DFT results

Calculations on the reaction [C6H4N3]* + MoO2Cl2 → Cl* + [C6H4N3]MoO2Cl at a full inhibitor layer of benzotriazole (bound by benzotriazole + OH* → C6H4N3* + H2O; 2.1 per nm²), less one molecule per cell, on a-SiO2 (4.1 OH/nm²) (1.45 nm² cell, gas at 10 Pa) with transition-state theory on HSE06-D3(BJ)//r²SCAN+rVV10 (remark: not checked against measurements; an unconfirmed saddle; one patch of a glass that a learned potential made; the reference layer relaxed to a lower form; the separated products may be too high; the slab has a lower form; with estimated vibrations) yield a log10 of the net rate per site in s⁻¹ at 250 °C, ignoring competing reactions of -7.1, a log10 of the net rate per site in s⁻¹ at 400 °C, ignoring competing reactions of -5.6 and a log10 of the net rate per site in s⁻¹ at 550 °C, ignoring competing reactions of -4.6.

Calculations on the reaction N-H* + MoCp2H2 → N-MoH2(C5H5)* + CpH (MoCp2H2 = bis(cyclopentadienyl)dihydridomolybdenum) at a full inhibitor layer of acetylacetone (enol) (bound by Hacac + NH2* → C5H7O2* + NH3; 3.4 per nm²), less one molecule per cell, on amorphous Si3N4 with 4.3 NH2 and 4.3 NH per nm² (1.16 nm² cell, gas at 10 Pa) with transition-state theory on r²SCAN+rVV10 (remark: not checked against measurements; a spectator ligand has slipped on or left its metal; its edge-sharing tetrahedra may be unusually reactive; one patch of a glass that a learned potential made; the slab has a lower form; with estimated vibrations) yield a log10 of the net rate per site in s⁻¹ at 150 °C, ignoring competing reactions of -32.3, a log10 of the net rate per site in s⁻¹ at 250 °C, ignoring competing reactions of -26.4 and a log10 of the net rate per site in s⁻¹ at 350 °C, ignoring competing reactions of -22.4.

Calculations on the reaction [C5H7O2]* + Mo(cht)(CO)3 → [C5H7O2]Mo(cht)(CO)2* + CO (Mo(cht)(CO)3 = tricarbonyl(cycloheptatriene)molybdenum) at a full inhibitor layer of acetylacetone (enol) (bound by Hacac + OH* → C5H7O2* + H2O; 3.6 per nm²) on a-Al2O3 (7.2 OH/nm²) (1.11 nm² cell, gas at 10 Pa) with transition-state theory on r²SCAN+rVV10 (remark: not checked against measurements; an unconfirmed saddle; one patch of a glass that a learned potential made; the separated products may be too high; the slab has a lower form; with estimated vibrations) yield a log10 of the net rate per site in s⁻¹ at 150 °C, ignoring competing reactions of -17.0, a log10 of the net rate per site in s⁻¹ at 250 °C, ignoring competing reactions of -13.7 and a log10 of the net rate per site in s⁻¹ at 350 °C, ignoring competing reactions of -11.5.

With transition-state theory on optB88-vdW//r²SCAN+rVV10, we obtain for the reaction HexSH → C6H13S* + H* (HexSH = hexanethiol) on pristine Ru(0001) (1.01 nm² cell, gas at 10 Pa) (remark: r2SCAN+rVV10 missed its lab check on sticking probabilities; an upper limit; no saddle was found) a log10 of the net rate per site in s⁻¹ at 150 °C, ignoring competing reactions of 4.4, a log10 of the net rate per site in s⁻¹ at 250 °C, ignoring competing reactions of 4.3, a log10 of the net rate per site in s⁻¹ at 350 °C, ignoring competing reactions of 4.3 and a log10 of the net rate per site in s⁻¹ at 450 °C, ignoring competing reactions of 4.3.

Calculations on the reaction [C5H13O2Si]* + Ru(tmm)(CO)3 → [C5H13O2Si]Ru(tmm)(CO)2* + CO (Ru(tmm)(CO)3 = tricarbonyl(trimethylenemethane)ruthenium) at a full inhibitor layer of trimethoxy(propyl)silane (bound by Si(nPr)(OMe)3 + H* → SiC5H13O2* + CH4O; 1.6 per nm²) on amorphous Ta2O5 with 4.7 OH per nm² (1.27 nm² cell, gas at 10 Pa) with transition-state theory on optB88-vdW//r²SCAN+rVV10 (remark: not checked against measurements; an unconfirmed saddle; one patch of a glass that a learned potential made; the slab has a lower form; with estimated vibrations) yield a log10 of the net rate per site in s⁻¹ at 150 °C, ignoring competing reactions of -12.9, a log10 of the net rate per site in s⁻¹ at 250 °C, ignoring competing reactions of -10.5 and a log10 of the net rate per site in s⁻¹ at 350 °C, ignoring competing reactions of -8.9.

Calculations on the reaction O-[C5H13O2Si]* + Ru(EtCp)2 → O-Ru(EtCp)* + [C5H13O2Si]EtCp* (Ru(EtCp)2 = bis(ethylcyclopentadienyl)ruthenium) at a full inhibitor layer of trimethoxy(propyl)silane (bound by Si(nPr)(OMe)3 + H* → SiC5H13O2* + CH4O; 2.5 per nm²), less one molecule per cell, on a-HfO2 (6.7 OH/nm²) (1.19 nm² cell, gas at 10 Pa) with transition-state theory on HSE06-D3(BJ)//r²SCAN+rVV10 (remark: not checked against measurements; from a constrained structure, not a true saddle; one patch of a glass that a learned potential made; the final products' energy is unknown; with estimated vibrations) yield a log10 of the net rate per site in s⁻¹ at 150 °C, ignoring competing reactions of -61.9, a log10 of the net rate per site in s⁻¹ at 250 °C, ignoring competing reactions of -50.4 and a log10 of the net rate per site in s⁻¹ at 350 °C, ignoring competing reactions of -42.6.

With transition-state theory on rev-vdW-DF2//r²SCAN+rVV10, we obtain for the reaction [C5H4N]* + Hf(OtBu)4 → OtBu* + [C5H4N]Hf(OtBu)3* (Hf(OtBu)4 = tetrakis(tert-butoxo)hafnium) at a full inhibitor layer of pyridine (bound by pyridine → C5H4N* + ½ H2; 4.7 per nm²), less one molecule per cell, on bare W(110) (1.48 nm² cell, gas at 10 Pa) (remark: not checked against measurements; from a constrained structure, not a true saddle; the final products' energy is unknown; with estimated vibrations) a log10 of the net rate per site in s⁻¹ at 150 °C, ignoring competing reactions of -42.9, a log10 of the net rate per site in s⁻¹ at 250 °C, ignoring competing reactions of -36.2 and a log10 of the net rate per site in s⁻¹ at 350 °C, ignoring competing reactions of -31.5.

With transition-state theory on rev-vdW-DF2//r²SCAN+rVV10, we obtain for the reaction SiMe2(nBu)(NMe2) → SiMe2(nBu)* + NMe2* (SiMe2(nBu)(NMe2) = butyl(dimethylamino)dimethylsilane) on bare TiN(100) (1.16 nm² cell, gas at 10 Pa) (remark: this method missed its lab check on sticking probabilities; crowded by its periodic images; the product can fall back, so it assumes a further step that takes 1 s; with estimated vibrations) a log10 of the net rate per site in s⁻¹ at 150 °C, ignoring competing reactions of -13.4, a log10 of the net rate per site in s⁻¹ at 250 °C, ignoring competing reactions of -14.2, a log10 of the net rate per site in s⁻¹ at 350 °C, ignoring competing reactions of -14.8 and a log10 of the net rate per site in s⁻¹ at 450 °C, ignoring competing reactions of -15.1.

Calculations on the reaction MeSO3H → O3SMe* + H* (by O-H scission; MeSO3H = methanesulfonic acid) on bare Cu(111) (0.88 nm² cell, gas at 10 Pa) with transition-state theory on r²SCAN+rVV10 (remark: this method missed its lab check on sticking probabilities; assumes that the H is carried off) yield a log10 of the net rate per site in s⁻¹ at 150 °C, ignoring competing reactions of 4.4, a log10 of the net rate per site in s⁻¹ at 250 °C, ignoring competing reactions of 4.2, a log10 of the net rate per site in s⁻¹ at 350 °C, ignoring competing reactions of 3.9 and a log10 of the net rate per site in s⁻¹ at 450 °C, ignoring competing reactions of 3.5.